r2SCAN+rVV10 gives the (010) surface of Cs2PdP2 (Cmcm) a surface energy γ of 0.29 J m⁻².
Boltzmann equation in r2SCAN+U predicts that NaCuO2 (C2/m) (temperature: 300) has a r2SCAN+U BTE lattice thermal conductivity κ_lat at 300 K, averaged over x, y and z of 18.95 W/m-K, a r2SCAN+U phonon thermal conductivity at 300 K in the direction of poorest heat conduction of 5.62 W/m-K, a lattice thermal conductivity anisotropy κ_max/κ_min at 300 K (r2SCAN+U) of 7.3, a mode-averaged phonon linewidth normalized by frequency at 300 K in r2SCAN with a Hubbard U correction of 1.8 % and a wave-like tunneling fraction of the lattice thermal conductivity at 300 K from the Boltzmann transport equation with r2SCAN+U of 1.00 %.
r2SCAN+rVV10 predicts that the Cu5Rb3Se5(101) surface (C2221) has a vacuum work function of 3.92 eV.
r2SCAN gives Ti2Sc4C5 (C2/m) an average volume per atom of 13.2 A^3/atom.
PBEsol, harmonic predicts that Cs6O (Fd-3m) (remark: relaxed again to a volume 8% smaller than its try's) has a lowest non-acoustic phonon frequency at Γ using the PBEsol functional (negative values denote imaginary modes) of -6 cm-1, a GGA-PBEsol frequency of the top Gamma-point phonon excluding the LO shift of 255 cm-1 and a PBEsol highest phonon frequency ω_max of 255 cm-1.
an independent-particle absorption spectrum (r2SCAN, shifted to HSE06's gap) predicts that Y2Zr3Pt6Sb6 (Cm) has a computed absorption onset relative to the band gap of 0.48 eV, a 589 nm birefringence of 0.562 and an optical constant n at 589 nm of 4.73.
PBEsol gives Al3Zn3Ti2 (Pmmm) a formation energy of -0.38 eV per atom.
r2SCAN gives alpha-cristobalite silica an energy release (−ΔE) for reaction with water ice of 0.00 eV per molecule and a first-step mass uptake from ice of 0.00 %.
r2SCAN+U predicts that Ag2Ni3Mn3FePd(PO4)6 (C2) has an average volume per atom of 11.4 A^3/atom.
r2SCAN predicts that the Sn4AlCsGe(110) surface (I-4m2) has a surface energy γ of 0.45 J m⁻².
r2SCAN gives RbMoF4 (P21/c) an average volume per atom of 17.1 A^3/atom.
r2SCAN predicts that Sc2Sb (P4/nmm) has a theoretical density of 5.04 g/cm^3, an energy relative to the most stable decomposition products of -31 meV atom⁻¹, an E_coh of 4.43 eV per atom and an electronic density of states at the Fermi level N(EF) of 0.62 per eV per atom.